Mg3SSeTe (space group Imm2) by GGA-PBE → calculated smallest valence-to-conduction band gap at the same k-point 2.129 eV
ordered Ge0.5SiSn0.5C (space group Cm) by GGA-PBE → min. Si–1NN distance 1.903 angstrom, d_max from Si to its first coordination shell 2.025 angstrom
Ti3Ta2Ru4Cu (space group P4mm) by MACE-MPA-0 (machine-learned potential) → average volume per atom 15.0 Å^3/atom
ZrTiN2O (space group Cm), +0.8% axial strain in the [100] direction by MACE-MPA-0 (machine-learned potential) → average volume per atom 11.4 Å^3/atom